DFT results

low-density amorphous InGaZnO4 (5.24 g/cm³), O atom (neighbours Zn at 1.84 Å (which has 4 O), In at 2.09 Å (5 O), In at 2.14 Å (5 O); 2.79 Å from the defect) at an O vacancy (charge +2; the missing O was bonded to 1 Ga and 3 Zn; nearest metals Zn at 1.8 Å, Ga at 2.0 Å, Zn at 2.8 Å, Zn at 2.8 Å and In at 3.5 Å)
functional: LAK with a full core hole on r2SCAN geometries
remark: such values missed their lab check; a learned potential made the glass; includes a lasting rearrangement of the glass
E_onset(with defect) − E_onset(without defect) for the same atom's O K-edge absorption: -0.44 eV
O K-edge absorption centroid shift relative to the same atom without the defect: 0.14 eV

In-Ga-Zn oxide (amorphous, 2:2:1 metal atomic ratio), O atom (of a hydroxyl; neighbours Zn at 1.99 Å (which has 4 O), In at 2.17 Å (5 O), In at 2.59 Å (6 O); H at 1.010 Å; 1.01 Å from the defect) at interstitial H (charge +1; as a hydroxyl; nearest metals Zn at 2.4 Å, In at 2.6 Å, In at 2.7 Å, Zn at 2.8 Å and Ga at 2.9 Å)
functional: r2SCAN with a full core hole
remark: such values missed their lab check; a learned potential made the glass
E_onset(with defect) − E_onset(without defect) for the same atom's O K-edge absorption: 1.59 eV
O K-edge absorption centroid shift relative to the same atom without the defect: 0.88 eV

amorphous In-Ga-O with In:Ga = 3:1, O atom (neighbours In at 2.08 Å (which has 4 O), In at 2.09 Å (5 O), In at 2.63 Å (6 O); 3.28 Å from the defect) at an O vacancy (charge 0; the missing O was bonded to 3 In and 1 Ga; nearest metals In at 1.9 Å, In at 2.2 Å, In at 2.5 Å, Ga at 3.1 Å and Ga at 3.5 Å)
functional: LAK with a full core hole on r2SCAN geometries
remark: such values missed their lab check; a learned potential made the glass; it may ionize in a larger cell; includes a lasting rearrangement of the glass
E_onset(with defect) − E_onset(without defect) for the same atom's O K-edge absorption: -0.92 eV
O K-edge absorption centroid shift relative to the same atom without the defect: 0.14 eV

In-Ga-Zn oxide (amorphous, 1:1:4 metal atomic ratio), O atom (neighbours Zn at 1.87 Å (which has 4 O), Zn at 2.07 Å (4 O), In at 2.10 Å (5 O), Zn at 2.44 Å (5 O); 3.99 Å from the defect) at an O vacancy (charge 0; the missing O was bonded to 1 Ga and 2 Zn; nearest metals Ga at 1.5 Å, Zn at 1.7 Å, Zn at 1.7 Å, Zn at 3.4 Å and Zn at 3.4 Å)
functional: r2SCAN with a full core hole
remark: such values missed their lab check; a learned potential made the glass
E_onset(with defect) − E_onset(without defect) for the same atom's O K-edge absorption: -0.08 eV
O K-edge absorption centroid shift relative to the same atom without the defect: -0.40 eV

Ga2O3 in the amorphous phase, O atom (neighbours Ga at 1.78 Å (which has 4 O), Ga at 1.78 Å (4 O); 3.63 Å from the defect) at an O vacancy (charge 0; the missing O was bonded to 3 Ga; nearest metals Ga at 1.3 Å, Ga at 1.7 Å, Ga at 2.4 Å, Ga at 3.3 Å and Ga at 3.7 Å)
functional: r2SCAN with a full core hole
remark: such values missed their lab check; a learned potential made the glass
E_onset(with defect) − E_onset(without defect) for the same atom's O K-edge absorption: -1.22 eV
O K-edge absorption centroid shift relative to the same atom without the defect: -0.14 eV

amorphous In-Zn-O with In:Zn = 1:1, O atom (neighbours Zn at 1.85 Å (which has 3 O), In at 2.09 Å (5 O), Zn at 2.10 Å (4 O), Zn at 2.22 Å (4 O); 2.76 Å from the defect) at an O vacancy (charge 0; the missing O was bonded to 2 In and 3 Zn; nearest metals Zn at 1.7 Å, In at 2.0 Å, Zn at 2.2 Å, Zn at 2.6 Å and In at 2.6 Å)
functional: r2SCAN with a full core hole
remark: such values missed their lab check; a learned potential made the glass
E_onset(with defect) − E_onset(without defect) for the same atom's O K-edge absorption: 0.02 eV
O K-edge absorption centroid shift relative to the same atom without the defect: -0.12 eV

In-Ga-Zn oxide (amorphous, 4:1:1 metal atomic ratio), O atom (neighbours In at 2.03 Å (which has 4 O), In at 2.14 Å (4 O), In at 2.17 Å (6 O); 2.0 Å from the defect) at an O vacancy (charge +2; the missing O was bonded to 4 In; nearest metals In at 2.2 Å, In at 2.2 Å, In at 2.7 Å, In at 3.4 Å and In at 3.7 Å)
functional: LAK with a full core hole on r2SCAN geometries
remark: such values missed their lab check; a learned potential made the glass; includes a lasting rearrangement of the glass
E_onset(with defect) − E_onset(without defect) for the same atom's O K-edge absorption: 0.03 eV
O K-edge absorption centroid shift relative to the same atom without the defect: -0.29 eV

amorphous In-Ga-Zn oxide (In:Ga:Zn = 1:3:2), O atom (of a hydroxyl; neighbours Ga at 1.97 Å (which has 4 O), Zn at 2.00 Å (4 O), Zn at 2.08 Å (4 O); H at 1.013 Å; 1.01 Å from the defect) at interstitial H (charge +1; as a hydroxyl; nearest metals Ga at 2.5 Å, Zn at 2.6 Å, Zn at 2.6 Å, Zn at 2.7 Å and Zn at 2.7 Å)
functional: LAK with a full core hole on r2SCAN geometries
remark: such values missed their lab check; a learned potential made the glass
E_onset(with defect) − E_onset(without defect) for the same atom's O K-edge absorption: 2.17 eV
O K-edge absorption centroid shift relative to the same atom without the defect: 1.14 eV